First-principles data

Task: estimate the GGA-PBEsol result for Cs2Pb2STe2 (C2/m, no. 12).
Answer: calculated smallest direct gap 1.256 eV

Task: estimate the r²SCAN result for As substituting for Ge (next to 1 Si and 3 Sn) in Sn7Ge2Si5 (R3m) (1 in 6).
Answer: substitutional energy 0.41 eV

Task: estimate the HISS result for a (11-20) film of PdSe2 (about 8 Å thick, with Pt for the outermost Pd).
Answer: electron work function 5.25 eV

Task: estimate the SCAN result for Nb4IrRhAl6 intermetallic (P-3m1, no. 164) (remark: doubtful: it includes the strain energy of another functional's geometry).
Answer: E_f -0.75 eV per atom

Q: What does HSE give for a neutral La-on-Ba antisite in Ba2LaZrO6 (C2/m) (30-atom cell, from the pure elements) (remark: doubtful: it includes the strain energy of another functional's geometry)?
A: The E_f is -4.52 eV.

Task: estimate the r²SCAN result for a neutral Sr vacancy (20-fold site) in Sr3Ag2Ga7 (C2/m) (36-atom cell, from the pure elements).
Answer: E_f 2.29 eV

Q: What does r²SCAN give for a neutral vacancy on the niobium sublattice (V_Nb) (4-fold site) in Nb5Ga2Sb (niobium gallium antimonide) (I4/mcm, no. 140) (32-atom simulation cell)?
A: The mean radial shift ⟨Δr⟩ of the defect's first neighbours (negative if inward) is -0.211 Å and the maximum host-atom displacement Δr_max is 0.223 Å.

Q: What does GGA-PBEsol give for CsYMnBr6 (cesium yttrium manganese bromide) (P312, no. 149)?
A: The bulk modulus B is 13 GPa.

Task: estimate the HSE result for a (100) slab of ZrRhAg2 intermetallic (I4/mmm, no. 139) (film thickness 5.7 Å).
Answer: calculated electronic band gap 0.00 eV

Q: What does vdW-DF-cx give for TiVC (I41md)?
A: The density of states within about 0.4 eV of the Fermi energy is 0.710 states/eV per atom.

Task: estimate the HSE result for sodium substituting for aluminum (Na_Al) in Pt3Al intermetallic (P4/mbm, no. 127) (1 of 8 replaced).
Answer: substitutional energy 3.32 eV

Q: What does r²SCAN give for a (110) slab of SrCaGe (strontium calcium germanide) (F-43m, no. 216) (film thickness 7.8 Å)?
A: The average distance from each atom to its closest neighbor is 3.114 Å, the film thickness t from the outermost nuclear positions is 5.452 Å and the smallest interatomic separation is 3.038 Å.

Task: estimate the MS0 result for Pb substituting for Y (6-fold site) in X2-Y2SiO5 (C2/c) (1 in 8) (remark: doubtful: it includes the strain energy of another functional's geometry).
Answer: substitutional energy 8.17 eV

Task: estimate the GGA-PBEsol result for the (101) surface of NbW5Mo4 (P4/mmm) (12.4 Å film).
Answer: electron work function 4.06 eV

Q: What does GGA-PBEsol give for the (101) surface of TaCu5 (P4/mmm) (10.5 Å film)?
A: The surface energy γ is 2.12 J/m².

Task: estimate the r²SCAN result for the (0001) surface of Mn3N2 (R-3c) (6.8 Å film) (remark: doubtful: two programs disagree under PBEsol).
Answer: maximum local spin moment 3.508 Bohr magnetons